| Formula | Space group | Method | Surface energy γ [J m⁻²] |
|---|---|---|---|
| GaPt(11-20) surface | P6_3/mmc | DFT-r2SCAN | 1.27 |